crystal, system, functional, remark, result
gaseous Ru(OH)BrF4, -, ωB97X-D3(BJ), spin-contaminated, electric dipole moment 3.58 D
amorphous gallium zinc oxide with an atomic Ga:Zn ratio of 5:1, "O atom (neighbours Ga at 1.77 Å (which has 4 O), Ga at 1.78 Å (4 O); 2.84 Å from the defect) at an O vacancy (charge +2; the missing O was bonded to 3 Ga; nearest metals Ga at 2.2 Å, Ga at 2.4 Å, Ga at 2.5 Å, Ga at 2.5 Å and Ga at 2.8 Å), 1 eV broadening, energies calibrated against the measured ZnO peak", r²SCAN with a full core hole, such values missed their lab check; a learned potential made the glass; includes a lasting rearrangement of the glass, "leading-edge position of the O K-edge XAS at σ_abs = 0.25 Mb 531.38 eV; centroid energy of the O K-edge absorption spectrum between 528 and 548 eV 538.40 eV; energy of the 1st of 5 peaks in the oxygen K-edge X-ray absorption spectrum 533.8 eV; O K-edge XAS peak position (peak 2 of 5) 535.5 eV; E_peak (O K-edge absorption, peak 3 of 5) 540.6 eV; energy of the 4th of 5 peaks in the oxygen K-edge X-ray absorption spectrum 542.8 eV"
amorphous In-Zn oxide (In:Zn = 5:1), "In atom (bonded to 5 O; 3.17 Å from the defect) at interstitial H (charge +1; as a hydroxyl; nearest metals In at 2.7 Å, Zn at 2.7 Å, In at 2.8 Å, In at 2.9 Å and In at 3.2 Å)", r2SCAN meta-GGA, "not checked against measurements; a learned potential made the glass; includes a lasting rearrangement of the glass; without the cell's charged background, about 0.2 eV higher per unit of positive charge; with the core hole its sign may differ", initial-state ΔBE(In 1s) vs. the In mean in the defect-free film 0.74 eV; initial-state ΔBE(In 1s) vs. the same atom without the defect 0.19 eV
amorphous In-Ga-Zn oxide (In:Ga:Zn = 5:1:6), "O atom (bonded to 4 In; 3.96 Å from the defect) at interstitial H (charge -1; as H on metal; nearest metals Zn at 1.7 Å, In at 1.9 Å, Zn at 2.2 Å, Zn at 3.3 Å and In at 3.5 Å)", LAK on r²SCAN geometries, such values missed their lab check; a learned potential made the glass; usually not the lowest form at this charge, oxygen-17 quadrupolar coupling C_Q 2.14 MHz
InGaZnO4 quenched into the amorphous state at 3 K ps⁻¹, "O atom (bonded to 2 Ga and 2 Zn; 3.84 Å from the defect) at interstitial H (charge -1; as a hydroxyl; nearest metals Ga at 2.3 Å, Zn at 2.4 Å, Zn at 2.5 Å, Zn at 2.6 Å and In at 2.6 Å)", r2SCAN meta-GGA, "not checked against measurements; a learned potential made the glass; it may ionize in a larger cell; metals trap two of the electrons, and in HSE06 such forms are almost never as stable as charge +1; without the cell's charged background, about 0.2 eV higher per unit of positive charge; with the core hole its sign may differ", initial-state ΔBE(O 1s) vs. the O mean in the defect-free film 0.52 eV; initial-state ΔBE(O 1s) vs. the same atom without the defect 0.49 eV
atomic I adsorbed on Si-terminated Mo3Si(110) precovered with 17.7 Mo per nm², 1.35 nm² cell, optB88-vdW//rev-vdW-DF2, the same calculation in rev-vdW-DF2 missed its lab check on clean surfaces, binding energy to the surface (negative if bound) -4.34 eV; adsorption energy relative to that on the clean surface (positive = destabilized) -1.80 eV
"fluorinated monoclinic HfO2(-111), with 18.3 F per nm²", "F atom (bonded to B; one of 2 alike) of intact adsorbed BF3, coverage 0.76 per nm²", r²SCAN+rVV10, "the surface is metastable, as it has a lower form; a bond of the surface opens", fluorine–boron bond length 1.32 Å; height above the topmost non-hydrogen atom of the adsorbate-free surface 1.3 Å
amorphous In-Ga-Zn-O (In:Ga:Zn = 2:1:3), "Zn atom (neighbours O at 1.91, 1.93, 1.99 and 2.01 Å; nearest metal Zn at 2.95 Å; 3.49 Å from the defect) at an O vacancy (charge +2; the missing O was bonded to 2 In and 2 Zn; nearest metals Zn at 1.8 Å, In at 2.6 Å, Zn at 2.6 Å, In at 2.7 Å and In at 3.4 Å)", HSE06 on r²SCAN geometries, such values missed their lab check; a learned potential made the glass; includes a lasting rearrangement of the glass, ⁶⁷Zn quadrupolar coupling constant C_Q -22.6 MHz; quadrupolar asymmetry 0.30